Calculated properties

SnC7 [P-43m] by DFT-PBE → c44 204.4 GPa, ν (Hill average) 0.206, Vickers hardness predicted by an empirical model 29.19 GPa, polycrystalline longitudinal sound velocity 10.06 km/s, transverse wave speed cT in a polycrystalline solid 6.118 km/s, Debye temperature (elastic) 999.9 K
Cd3BiPAs2 [P-6m2] by DFT-PBEsol → atomic volume 29.7 Å3/atom